First-principles data

| compound | space group | system | measured | functional | remark | surface formation energy [J/m²] |
|---|---|---|---|---|---|---|
| MnP-type platinum silicide | - | (100) face, 11.1 Å thick film | - | DFT (PBEsol) | - | 1.75 |
| alpha-trititanium pentoxide | - | (001) face, 9.9 Å thick film | - | r2SCAN meta-GGA | doubtful: it includes the strain energy of another functional's geometry | 1.35 |
| LiFeP | P4/nmm | (100) surface, 3.6 Å film | - | DFT-LDA | doubtful: it includes the strain energy of another functional's geometry | 1.88 |
| tetragonal TiSnO4 | I-4m2 | (100) face, 5.8 Å thick film | - | rigid-ion Morse (force field) | - | 1.58 |
| orthorhombic MgAlB4 | Immm | (100) face, 6.1 Å thick film | - | DFT-LDA | doubtful: it includes the strain energy of another functional's geometry | 2.77 |
| alpha-Ti | P63/mmc | (11-20) surface, 4.4 Å film | Ti (P63/mmc): mean surface energy = 1.7 J/m² | MEAM (force field) | - | 2.51 |
| Ag2CuAl2 | Immm | (010) surface, 3.9 Å film | - | DFT (PBE) | - | 1.05 |
| delta-TiH2 | Fm-3m | (111) surface, 7.7 Å film | - | PW91 | doubtful: it includes the strain energy of another functional's geometry | 1.28 |